Compound	System	Theory	Remark	Harmonic wavenumber [cm-1]
alpha-cristobalite SiO2 (101) surface carrying 4.9 × 10¹⁴ single silanols/cm²	band of the bend of OH bonded to Si (mixed with the Si-O stretch of OH bonded to Si; motion of the slab's own bonds; the 2nd highest in wavenumber of 3 such; one mode per cell) at the reacting site before the step Ge-O-H* + Hf(NMe2)4 → Ge-O-Hf(NMe2)3* + HNMe2 (earlier: GeCl4 binds at O-H and loses Cl as HCl, then H2O replaces the grafted group's Cl with OH, releasing HCl (three times)), lateral cell size 1.6 nm²	GGA-PBEsol	such values missed their lab check in r2SCAN+rVV10	1020